When Bi substituting for Se in TlAuSe (space group C2/m) (1 in 12) is calculated with r2SCAN meta-GGA, the cell parameter a is 10.71 angstrom, the cell length b is 6.781 angstrom, the lattice parameter c is 5.615 angstrom, the average distance from the dopant site to its 2 nearest neighbors is 2.697 angstrom and the ΔV_atom/V_atom is 0.485 %.
When Sr2NiH5 (space group I4mm) is calculated with r2SCAN meta-GGA, the cell parameter a is 5.234 angstrom and the lattice parameter c is 7.507 angstrom.
When S on the N site (SN) (site 2 of 6) in Ti₃Hf₄CN₆ (space group R3m, No. 160) (16.7% S doping) is calculated with r2SCAN meta-GGA, the cell parameter a is 3.192 angstrom, the lattice parameter c is 55.55 angstrom, the average distance from the dopant site to its 6 nearest neighbors is 2.592 angstrom and the ΔV_atom/V_atom is 7.289 %.
When As substituting for C (site 2 of 2) in K2HN3C3O3 (space group Cmcm) (1 in 6) is calculated with HSE06 hybrid DFT, the cell parameter a is 13.65 angstrom, the cell length b is 6.684 angstrom, the lattice parameter c is 7.270 angstrom, the average distance from the dopant site to its 3 nearest neighbors is 1.761 angstrom and the ΔV_atom/V_atom is 7.563 %.
We ran r2SCAN meta-GGA on Hg2Zn2S3Se (space group Pm) and found that its cell parameter a is 6.988 angstrom, its cell length b is 4.034 angstrom and its lattice parameter c is 7.046 angstrom.
When AlCuSeTe (space group Cc, No. 9) is calculated with r2SCAN meta-GGA, the cell parameter a is 8.227 angstrom, the cell length b is 8.224 angstrom and the lattice parameter c is 7.035 angstrom.
When Se substituting for Pd in kotulskite (PdTe) (space group P63/mmc) (1 in 16) is calculated with r2SCAN meta-GGA, the cell parameter a is 4.207 angstrom, the lattice parameter c is 5.767 angstrom, the average distance from the dopant site to its 8 nearest neighbors is 2.945 angstrom and the ΔV_atom/V_atom is 1.725 %.
When GaAgV₄C₂ (space group P-6m2, No. 187) is calculated with r2SCAN meta-GGA, the cell parameter a is 2.915 angstrom and the lattice parameter c is 13.19 angstrom.